First-principles data

According to PBEsol, NiPdCoFe$_3$ (Amm2) has an average volume per atom of 11.6 A^3/atom.

Experimentally, Fe (Im-3m) has a mean surface energy of 2 J/m² (rounded value). According to PET-OMat-S (machine-learned potential), the (001) facet of alpha-iron (film 7.2 angstroms in thickness) has a surface energy σ of 2.67 J m⁻².

At the PBEsol level, Ca$_6$AsNSb$_2$ (Fm$\bar{3}$m) shows a hole eff. mass (directional harmonic avg.) of 0.155 m_e, a Voigt–Reuss–Hill shear modulus of 33.26 GPa, a Young's modulus (Voigt–Reuss–Hill average) of 81.27 GPa, a highest phonon frequency at q = 0 for the cell used in the calculation of 391.8 cm-1, a Poisson's ratio from the Hill-averaged bulk and shear moduli of 0.222 and a polycrystalline longitudinal sound velocity of 5.091 km s⁻¹.

At the LDA level, Zn$_6$S$_2$Se$_3$Te (Pm) shows a theoretical maximum bandgap in the neighbourhood of the Fermi energy of 0.595 eV and a theoretical gap between the highest occupied and lowest unoccupied levels of 0.595 eV.

According to PBE, a neutral Hf-on-Sr antisite in a sheet of SrHfSe6 (32-atom cell) has a vertical height h between the lowest and highest atoms of 8.581 angstrom, a mean outward NN displacement Δr around the defect of -0.268 angstrom and a displacement d$_{max}$ of the most displaced host atom of 0.393 angstrom.

At the PBE level, NbSSe (R3m) shows a DOS near E$_F$ (about ±0.2 eV) of 0.878 states/eV per atom and a mean magnitude of the group velocity on the Fermi surface of 2.349 10⁵ m/s.

According to WC, the (11-20) surface of CSi7 (P3m1) (9.1 Å film) has a conduction band minimum below the vacuum level of 4.39 eV.

At the PET-MAD-S 1.6+D3(BJ) (machine-learned potential) level, the (0001) surface of beta-Ge3N4 (P63/m) (7.8 Å film) shows a surface energy σ of 2.46 J m⁻².